Calculated properties

Formula, Symmetry, Functional, Density ρ [g/cm3], Energy above the lowest-energy combination of other phases [meV per atom], DOS at E_F [per eV per atom]
TmFePt6, P4/mmm, r²SCAN, 18.43, 18, 0.61